Computed values

CaZn3Te4 in #6 was studied in WC, where its conduction-band effective mass equals 0.09 m0.

RbBaSb in #129 was studied in GGA-PBEsol, where its heat of formation equals -0.7 eV per atom.

Within r2SCAN+D3(BJ), AsOF in P-1 is found to have a minimum optical phonon frequency ω_min at the Γ point (imaginary modes negative) of 90.75 cm-1.

Mg6TiO8 in #225 (uniaxial strain ε = -0.75% along [001]) was studied in MS1, where its total energy per atom referenced to zero strain equals 0.410 meV/atom and its applied uniaxial stress (σ > 0 for tension) equals -1.570 GPa.